Calculations on the (11-20) surface of CoAs2O6 (P-31m) (9.6 Å film) with PBEsol (remark: not the ground state) yield a γ_surf of 1.2 J/m^2. Calculations on the (110) surface of Heusler MnFe2Al (Fm-3m) (7.9 Å film) with r²SCAN+rVV10 (remark: not the ground state; doubtful: it includes the strain energy of another functional's geometry) yield a γ_surf of 2.3 J/m^2. With PBEsol+SOC, we obtain for a (101)-oriented surface of PrFe₂Si₂ (I4/mmm, #139) (film thickness 3.6 Å) a γ_surf of 1.9 J/m^2. Calculations on a (101̄0)-oriented surface of Sc₃Pt₂Sn₃ (P6̄2m, #189) (film thickness 19.3 Å) with PET-OMat-S (machine-learned potential) yield a γ_surf of 1.3 J/m^2.